Crystal  Space group  System  Theory  Remark  Result
o-hafnium(IV) oxide  Pca2$_1$, No. 29  pair made of a fluorine dopant on an oxygen site and an yttrium dopant on a hafnium site, charge -1, spin 1/2, on the O site with 3 Hf at a mean 2.10 Å, about C1 symmetry, nucleus: O with 4 Hf at 2.12 to 2.21 Å, 2.13 Å from the atom with the most spin  r2SCAN on HSE06 geometries  this charge is never the stable one; the electron may be partly the host's own; in a test radical the isotropic part was over 25% off the all-electron value  isotropic ¹⁷O hyperfine constant A$_{iso}$ -16.3 MHz; ¹⁷O anisotropic HFCC A$_{aniso}$ (A∥ = A$_{iso}$ + 2A_aniso) -7.51 MHz
beta-gallium sesquioxide  -  pair made of a beryllium dopant on a gallium site and a lithium dopant on a gallium site, charge 0, spin 1/2, on the Ga site with 4 O at a mean 1.84 Å and the Ga site with 4 O at a mean 1.84 Å, about C1 symmetry, nucleus: O with 1 Be at 1.65 Å and 2 Ga at 1.86 to 2.06 Å, 2.32 Å from the atom with the most spin  HSE06 hybrid DFT  -  isotropic ¹⁷O hyperfine constant A$_{iso}$ -67.5 MHz; ¹⁷O anisotropic HFCC A$_{aniso}$ (A∥ = A$_{iso}$ + 2A_aniso) -53.4 MHz; electric quadrupole interaction constant eQV_zz/h of O-17 1.53 MHz; EFG asymmetry parameter η 0.57; spin density integrated over the atom's Voronoi cell 0.316 electrons; spin-up minus spin-down s occupation in the atom's PAW sphere 0.010 electrons
α-Al2O3  R-3c  Hg on Al's site, charge 0, spin 1/2, about C1 symmetry, nucleus: O with 3 Al at 1.83 to 1.98 Å and 1 Hg at 2.05 Å, 4.13 Å from the atom with the most spin  DD-PBE0 on HSE06 geometries  -  isotropic ¹⁷O hyperfine constant A$_{iso}$ -42.2 MHz; ¹⁷O anisotropic HFCC A$_{aniso}$ (A∥ = A$_{iso}$ + 2A_aniso) -37.7 MHz; electric quadrupole interaction constant eQV_zz/h of O-17 -5.44 MHz; spin density integrated over the atom's Voronoi cell 0.209 electrons
ordered Hf$_{0.5}$Zr$_{0.5}$O$_2$  Pc, No. 7  pair made of a tungsten dopant on a hafnium site and an oxygen interstitial, polar orthorhombic phase, Hf and Zr in alternate (001) planes, charge +1, spin 1/2, about C1 symmetry, nucleus: O with 1 W at 1.95 Å, 1 O at 1.97 Å and 2 Zr at 2.31 to 2.53 Å, part of the defect and with the most spin  HSE06 hybrid DFT  this charge is never the stable one  isotropic ¹⁷O hyperfine constant A$_{iso}$ -51.0 MHz; ¹⁷O anisotropic HFCC A$_{aniso}$ (A∥ = A$_{iso}$ + 2A_aniso) -98.4 MHz; electric quadrupole interaction constant eQV_zz/h of O-17 -7.04 MHz; EFG asymmetry parameter η 0.74; spin density integrated over the atom's Voronoi cell 0.600 electrons; spin-up minus spin-down s occupation in the atom's PAW sphere 0.010 electrons